Calculated properties

- Nb1 O8 Ti1 W2 in P2/m, no. 10: DFT-PBEsol shortest Ti–X distance (X in the first shell) 1.955 Å, maximum distance from Ti to its first-shell neighbors 2.003 Å
- Mn1 Ni2 Pb2 Y1 in Amm2, no. 38: DFT-PBE cell parameter a 4.281 Å, b-axis lattice constant 16.84 Å, cell parameter along the c axis 9.746 Å
- Co1 Mn1 in R3̄m, no. 166, on the lattice of CoAl: DFT-PBEsol magnetic moment 1.9 Bohr magnetons per atom
- HfZr in P-6m2, -3% biaxial strain in the (0001) plane: WC calculated bandgap energy 0.0 eV
- Nb5C6 in P63/mcm, on the lattice of Nb5N6: DFT (LDA) density of states N(E) averaged over approximately EF ± 0.4 eV 0.395 states/eV per atom
- Cd1 Mn1 in Pm3̄m, no. 221: RPBE (remark: not the ground state) incompressibility 63 GPa
- Ag2 Ge1 Mn1 Te4 in I4̄2m, no. 121: DFT (LDA) (remark: not the ground state) magnetic moment 0.6 Bohr magnetons per atom
- Ir1 Na4 O4 in I4/m, no. 87, at 5 GPa: DFT-PBEsol mean atomic volume 12 Å³ per atom